DFT (PBEsol) gives the (110) surface of Co2Pt2Cu [Imm2] (8.5 Å film) an average DOS within approximately ±0.2 eV of the Fermi level of 1.013 states/eV per atom, a degree of spin polarisation around EF of -59.07 % and a maximum local spin moment of 1.908 μB.

hybrid DFT (HSE06) predicts that the neutral O self-interstitial in BaNbP2O8 [C2/m, no. 12] (36-site supercell, all Δμ = 0 relative to the elemental phases) (remark: doubtful: it includes the strain energy of another functional's geometry) has a formation energy of -2.86 eV.